{"formula": "CsLiCdS2", "sg": "P3m1, #156", "xc": "DFT-PBEsol", "elastic constant C13 [GPa]": 20.95, "elastic constant C33 [GPa]": 70.15, "elastic constant C44 [GPa]": 21.54, "Poisson's ratio (Hill average)": 0.268, "longitudinal speed of sound in a polycrystal [km/s]": 3.837, "transverse speed of sound in a polycrystal [km/s]": 2.160}
{"formula": "MgZr2Sn", "sg": "P4/mmm, #123", "xc": "DFT-PBEsol", "elastic constant C13 [GPa]": 75.39, "elastic constant C33 [GPa]": 132.2, "elastic constant C44 [GPa]": 80.03, "Drude plasma energy (mean over directions) [eV]": 4.760, "Drude plasma energy (in the basal plane) [eV]": 4.975, "Drude plasma energy (along c) [eV]": 4.296}
{"formula": "Li2BaCaP2", "sg": "P-3m1, #164", "xc": "DFT (LDA)", "elastic constant C13 [GPa]": 31.02, "elastic constant C33 [GPa]": 81.46, "elastic constant C44 [GPa]": 40.83, "Poisson's ratio (Hill average)": 0.204, "longitudinal speed of sound in a polycrystal [km/s]": 5.520, "transverse speed of sound in a polycrystal [km/s]": 3.364}
{"formula": "CoWN2", "sg": "P63mc", "xc": "DFT-PBEsol", "remark": "not the ground state", "elastic constant C13 [GPa]": 106.3, "elastic constant C33 [GPa]": 601.2, "elastic constant C44 [GPa]": 66.50, "largest spin moment on one atom [μB]": 1.913, "Poisson's ratio (Hill average)": 0.291, "longitudinal speed of sound in a polycrystal [km/s]": 6.178}
{"formula": "CaCdO2", "sg": "R-3m, #166", "xc": "DFT (LDA)", "elastic constant C13 [GPa]": 93.26, "elastic constant C33 [GPa]": 210.7, "elastic constant C44 [GPa]": 54.72, "Poisson's ratio (Hill average)": 0.309, "longitudinal speed of sound in a polycrystal [km/s]": 6.098, "transverse speed of sound in a polycrystal [km/s]": 3.207}
{"formula": "Ag2CdVTe4", "sg": "I-42m", "xc": "DFT-PBEsol", "elastic constant C13 [GPa]": 43.81, "elastic constant C33 [GPa]": 53.43, "elastic constant C44 [GPa]": 11.33, "largest spin moment on one atom [μB]": 1.204, "Poisson's ratio (Hill average)": 0.410, "longitudinal speed of sound in a polycrystal [km/s]": 3.178}
{"formula": "LiSrAs", "sg": "P-6m2, #187", "xc": "DFT-PBEsol", "elastic constant C13 [GPa]": 10.36, "elastic constant C33 [GPa]": 90.58, "elastic constant C44 [GPa]": 19.28, "Poisson's ratio (Hill average)": 0.214, "longitudinal speed of sound in a polycrystal [km/s]": 4.461, "transverse speed of sound in a polycrystal [km/s]": 2.690}
{"formula": "RuNi3", "sg": "I4/mmm", "xc": "DFT-PBEsol", "elastic constant C13 [GPa]": 210.6, "elastic constant C33 [GPa]": 371.6, "elastic constant C44 [GPa]": 167.5, "Poisson's ratio (Hill average)": 0.306, "longitudinal speed of sound in a polycrystal [km/s]": 6.378, "transverse speed of sound in a polycrystal [km/s]": 3.371}
{"formula": "Al2BPAs2", "sg": "P3m1, #156", "xc": "DFT-PBEsol", "elastic constant C13 [GPa]": 47.87, "elastic constant C33 [GPa]": 210.2, "elastic constant C44 [GPa]": 40.32, "Poisson's ratio (Hill average)": 0.272, "Vickers hardness (empirical estimate) [GPa]": 6.945, "longitudinal speed of sound in a polycrystal [km/s]": 6.406}
{"formula": "CsRbNa2Se2", "sg": "P4mm, #99", "xc": "DFT-PBEsol", "elastic constant C13 [GPa]": 15.83, "elastic constant C33 [GPa]": 30.31, "elastic constant C44 [GPa]": 8.59, "Poisson's ratio (Hill average)": 0.286, "longitudinal speed of sound in a polycrystal [km/s]": 3.036, "transverse speed of sound in a polycrystal [km/s]": 1.662}
{"formula": "K2CaPbBr6", "sg": "R3, #146", "xc": "DFT-PBEsol", "elastic constant C13 [GPa]": 16.66, "elastic constant C33 [GPa]": 22.01, "elastic constant C44 [GPa]": 8.59, "Poisson's ratio (Hill average)": 0.358, "longitudinal speed of sound in a polycrystal [km/s]": 2.799, "transverse speed of sound in a polycrystal [km/s]": 1.315}
{"formula": "HfZrRh2As2", "sg": "P-4m2, #115", "xc": "BEEF-vdW", "elastic constant C13 [GPa]": 117.9, "elastic constant C33 [GPa]": 196.0, "elastic constant C44 [GPa]": 65.32, "Poisson's ratio (Hill average)": 0.335, "longitudinal speed of sound in a polycrystal [km/s]": 4.859, "transverse speed of sound in a polycrystal [km/s]": 2.418}
{"formula": "SrNiCl6", "sg": "R-3m, #166", "xc": "DFT-HSE06", "remark": "doubtful: it relaxed to a cell whose proportions differ from the given one's by over 8%", "elastic constant C13 [GPa]": 6.60, "elastic constant C33 [GPa]": 66.19, "elastic constant C44 [GPa]": 5.45, "Poisson's ratio (Hill average)": 0.263, "longitudinal speed of sound in a polycrystal [km/s]": 2.175, "transverse speed of sound in a polycrystal [km/s]": 1.234}
{"formula": "HfLi2", "sg": "P6/mmm, #191", "xc": "DFT-PBEsol", "elastic constant C13 [GPa]": 18.97, "elastic constant C33 [GPa]": 131.3, "elastic constant C44 [GPa]": 24.17, "Drude plasma energy (mean over directions) [eV]": 4.092, "Drude plasma energy (in the basal plane) [eV]": 3.575, "Drude plasma energy (along c) [eV]": 4.967}
{"formula": "LaLiAuAg", "sg": "R3m, #160", "xc": "DFT-PBEsol", "elastic constant C13 [GPa]": 52.61, "elastic constant C33 [GPa]": 62.90, "elastic constant C44 [GPa]": 18.99, "Drude plasma energy (mean over directions) [eV]": 2.982, "Drude plasma energy (in the basal plane) [eV]": 3.174, "Drude plasma energy (along c) [eV]": 2.556}
{"formula": "Ga4PAs2Sb", "sg": "I-4, #82", "xc": "DFT-PBEsol", "elastic constant C13 [GPa]": 48.17, "elastic constant C33 [GPa]": 106.2, "elastic constant C44 [GPa]": 52.33, "Poisson's ratio (Hill average)": 0.245, "Vickers hardness (empirical estimate) [GPa]": 6.259, "longitudinal speed of sound in a polycrystal [km/s]": 4.872}
{"formula": "Zr2AuZn", "sg": "P4/mmm, #123", "xc": "DFT-PBEsol", "elastic constant C13 [GPa]": 123.4, "elastic constant C33 [GPa]": 165.6, "elastic constant C44 [GPa]": 67.94, "Poisson's ratio (Hill average)": 0.378}
{"formula": "MnFe", "sg": "P-6m2", "xc": "DFT-PBEsol", "elastic constant C13 [GPa]": 172.5, "elastic constant C33 [GPa]": 638.2, "elastic constant C44 [GPa]": 183.6, "Poisson's ratio (Hill average)": 0.261, "longitudinal speed of sound in a polycrystal [km/s]": 7.841, "transverse speed of sound in a polycrystal [km/s]": 4.460}
{"formula": "Ti3Cu2Zn", "sg": "P4/mmm, #123", "xc": "DFT-PBEsol", "elastic constant C13 [GPa]": 129.4, "elastic constant C33 [GPa]": 156.7, "elastic constant C44 [GPa]": 81.24, "largest spin moment on one atom [μB]": 0.676, "Poisson's ratio (Hill average)": 0.364, "longitudinal speed of sound in a polycrystal [km/s]": 5.434}
{"formula": "Mg2CuGaTe4", "sg": "I-42m", "xc": "DFT-PBEsol", "elastic constant C13 [GPa]": 37.12, "elastic constant C33 [GPa]": 62.98, "elastic constant C44 [GPa]": 19.75, "Poisson's ratio (Hill average)": 0.338, "longitudinal speed of sound in a polycrystal [km/s]": 3.720, "transverse speed of sound in a polycrystal [km/s]": 1.842}
{"formula": "MgPd2Ag", "sg": "P4/mmm, #123", "xc": "DFT-PBEsol", "elastic constant C13 [GPa]": 125.6, "elastic constant C33 [GPa]": 147.1, "elastic constant C44 [GPa]": 81.50, "Drude plasma energy (mean over directions) [eV]": 5.678, "Drude plasma energy (in the basal plane) [eV]": 5.833, "Drude plasma energy (along c) [eV]": 5.356}
{"formula": "LiMg2NTe", "sg": "P4/mmm, #123", "xc": "DFT-PBEsol", "elastic constant C13 [GPa]": 40.57, "elastic constant C33 [GPa]": 100.9, "elastic constant C44 [GPa]": 60.62, "Poisson's ratio (Hill average)": 0.190, "longitudinal speed of sound in a polycrystal [km/s]": 5.938, "transverse speed of sound in a polycrystal [km/s]": 3.673}
{"formula": "AgRhS2", "sg": "R-3m, #166", "xc": "SOGGA", "elastic constant C13 [GPa]": 87.37, "elastic constant C33 [GPa]": 273.1, "elastic constant C44 [GPa]": 9.24, "Poisson's ratio (Hill average)": 0.394}
{"formula": "Y2In2GaN5", "sg": "R-3m, #166", "xc": "DFT-PBEsol", "elastic constant C13 [GPa]": 97.13, "elastic constant C33 [GPa]": 323.1, "elastic constant C44 [GPa]": 71.16, "Poisson's ratio (Hill average)": 0.325, "longitudinal speed of sound in a polycrystal [km/s]": 6.142, "transverse speed of sound in a polycrystal [km/s]": 3.129}
{"formula": "Mo2RuNi", "sg": "P4/mmm, #123", "xc": "DFT-PBEsol", "elastic constant C13 [GPa]": 215.3, "elastic constant C33 [GPa]": 435.3, "elastic constant C44 [GPa]": 172.9, "Drude plasma energy (mean over directions) [eV]": 6.444, "Drude plasma energy (in the basal plane) [eV]": 6.395, "Drude plasma energy (along c) [eV]": 6.542}
{"formula": "CsBe4P3", "sg": "P4/mmm", "xc": "DFT-PBEsol", "elastic constant C13 [GPa]": 25.63, "elastic constant C33 [GPa]": 90.32, "elastic constant C44 [GPa]": 40.27, "Poisson's ratio (Hill average)": 0.190, "longitudinal speed of sound in a polycrystal [km/s]": 5.933, "transverse speed of sound in a polycrystal [km/s]": 3.671}
{"formula": "GaAl2B2N5", "sg": "R3m, #160", "xc": "DFT-PBEsol", "elastic constant C13 [GPa]": 96.66, "elastic constant C33 [GPa]": 617.0, "elastic constant C44 [GPa]": 108.4, "Poisson's ratio (Hill average)": 0.288, "Vickers hardness (empirical estimate) [GPa]": 17.66, "longitudinal speed of sound in a polycrystal [km/s]": 9.828}
{"formula": "Ir2CdAl", "sg": "P4/mmm", "xc": "rev-vdW-DF2", "elastic constant C13 [GPa]": 166.1, "elastic constant C33 [GPa]": 214.6, "elastic constant C44 [GPa]": 105.9, "Poisson's ratio (Hill average)": 0.327, "longitudinal speed of sound in a polycrystal [km/s]": 4.497, "transverse speed of sound in a polycrystal [km/s]": 2.282}
{"formula": "Na2Mg2SbBi", "sg": "P4mm, #99", "xc": "DFT-PBEsol", "elastic constant C13 [GPa]": 14.75, "elastic constant C33 [GPa]": 50.23, "elastic constant C44 [GPa]": 11.90, "Poisson's ratio (Hill average)": 0.266, "longitudinal speed of sound in a polycrystal [km/s]": 3.347, "transverse speed of sound in a polycrystal [km/s]": 1.889}
{"formula": "HfTaMoRu", "sg": "P4mm, #99", "xc": "DFT-PBEsol", "elastic constant C13 [GPa]": 141.0, "elastic constant C33 [GPa]": 375.9, "elastic constant C44 [GPa]": 77.61, "Drude plasma energy (mean over directions) [eV]": 5.636, "Drude plasma energy (in the basal plane) [eV]": 5.874, "Drude plasma energy (along c) [eV]": 5.126}
{"formula": "RhZn2Ga", "sg": "P4/mmm, #123", "xc": "DFT-PBEsol", "elastic constant C13 [GPa]": 126.2, "elastic constant C33 [GPa]": 202.3, "elastic constant C44 [GPa]": 72.29, "Drude plasma energy (mean over directions) [eV]": 7.127, "Drude plasma energy (in the basal plane) [eV]": 7.225, "Drude plasma energy (along c) [eV]": 6.927}
{"formula": "TiRhCu2", "sg": "P4/mmm", "xc": "DFT-PBEsol", "elastic constant C13 [GPa]": 163.9, "elastic constant C33 [GPa]": 231.9, "elastic constant C44 [GPa]": 102.3, "Drude plasma energy (mean over directions) [eV]": 3.580, "Drude plasma energy (in the basal plane) [eV]": 3.866, "Drude plasma energy (along c) [eV]": 2.926}